{"formula": "La3CdO", "sg": "Pm-3m", "xc": "r²SCAN", "volume per atom [Å3/atom]": 26}
{"formula": "Na3BrI2", "sg": "Cm", "case": "Imm2 ordered phase", "xc": "DD-RSH-CAM", "computed bandgap energy [eV]": 6.5}
{"formula": "CsCrTe2", "sg": "R3m", "case": "-1% equibiaxial strain in (0001)", "xc": "GGA-PBEsol", "remark": "doubtful", "average electron effective mass [m0]": 0.33}
{"formula": "Cu10AlPt", "sg": "P-62m", "case": "cell parameters taken from Cu10AlIn", "xc": "GGA-PBEsol", "remark": "doubtful", "n at 589 nm": 1.794}
{"formula": "hexagonal lanthanum(III) oxide", "case": "under +3% shear between [1-100] and [0001]", "xc": "r2SCAN+SOC", "remark": "doubtful", "orientationally averaged effective hole mass (harmonic average) [m0]": 1.626}
{"formula": "Mn3ZnC2", "sg": "P63/mmc", "case": "spin-polarized, FM", "xc": "r²SCAN", "remark": "doubtful", "second-order elastic constant C44 [GPa]": 95.45, "isotropic Poisson ratio (VRH)": 0.246, "longitudinal sound speed in the polycrystalline material [km/s]": 6.619, "transverse elastic wave velocity in the polycrystal [km/s]": 3.842, "Debye temperature Θ_D from the average sound velocity [K]": 580.2}
{"formula": "YPd", "sg": "Cmcm", "xc": "BEEF-vdW", "volume per atom [Å3/atom]": 23}
{"formula": "Y4SnPTe2", "sg": "Imma", "case": "C2/m-type order, 46% pairs of dissimilar atoms", "xc": "r²SCAN", "formation enthalpy [eV/atom]": -1.5}
{"formula": "MnFe4Co2Pt", "sg": "I4/mmm", "xc": "GGA-PBEsol", "density of states within about 0.2 eV of the Fermi energy [states/eV per atom]": 0.811, "spin polarization around the Fermi energy [%]": -39.57, "largest atomic spin magnetic moment [μB]": 2.704, "element-resolved orbital moment for the most magnetic element [μB]": 0.062, "arithmetic mean of the Voigt and Reuss shear moduli [GPa]": 88.41, "E_Hill [GPa]": 232.8}
{"formula": "Sr2RuPt3Si4", "sg": "P-4m2", "xc": "GGA-PBEsol", "density of states within about 0.2 eV of the Fermi energy [states/eV per atom]": 0.391, "arithmetic mean of the Voigt and Reuss shear moduli [GPa]": 61.87, "E_Hill [GPa]": 160.7, "second-order elastic constant C11 [GPa]": 214.3, "second-order elastic constant C12 [GPa]": 101.5, "second-order elastic constant C13 [GPa]": 96.60}
{"formula": "C6H6Al2F2O4", "sg": "P-1", "xc": "SevenNet-0+D3(BJ) (machine-learned potential)", "B_0 [GPa]": 28}
{"formula": "Pb3S2Br2", "sg": "C2/m", "xc": "r²SCAN", "average electron effective mass [m0]": 0.34}